When CdLa2As2P2 (space group P21) is calculated with r2SCAN meta-GGA, the calculated band gap is 0.13 eV.
We ran HSE06 hybrid DFT on AuNa2KO2 (space group Ibam) and found that its calculated band gap is 2.84 eV.
When chalcopyrite CdSiSb2 is calculated with DD-RSH-CAM with spin-orbit coupling, the calculated band gap is 0.69 eV.
We ran HSE06 hybrid DFT on In4Ga4Te3O26As2 (space group R-3) and found that its calculated band gap is 1.33 eV.
When Zn3CdTe4 (space group I-42m) is calculated with HSE06 hybrid DFT, the calculated band gap is 2.06 eV.
We ran r2SCAN meta-GGA on ZrTiNb2N5 (space group Cm) and found that its calculated band gap is 0.00 eV.
We ran HSE06 hybrid DFT on KSb4I12Br7Cl24 (space group P1) and found that its calculated band gap is 1.28 eV.
When NaF2 (space group Pnnm) is calculated with HSE06 hybrid DFT, the calculated band gap is 4.29 eV.
When SnIrMg (space group Fddd) is calculated with r2SCAN meta-GGA, the calculated band gap is 0.00 eV.
We ran HSE06 hybrid DFT on BiCa2Cs2Sb (space group P21/m) and found that its calculated band gap is 2.04 eV.
We ran HSE06 hybrid DFT on K3SbO (space group Cm) and found that its calculated band gap is 1.67 eV.
When Be24Zn7GeTe32 (space group R3m) is calculated with r²SCANh, the calculated band gap is 2.30 eV.
We ran r²SCAN+rVV10 on RhMg2 (space group I4/mmm) and found that its calculated band gap is 0.00 eV.
When ScSmS3 (space group Pnma) is calculated with HSE06 hybrid DFT (remark: 4f levels left out), the calculated band gap is 2.84 eV.
We ran HSE06 hybrid DFT on Zn3Al6SiP4Se8 (space group P2) and found that its calculated band gap is 2.76 eV.
When stannic selenate (space group P-3) is calculated with HSEsol, the calculated band gap is 4.21 eV.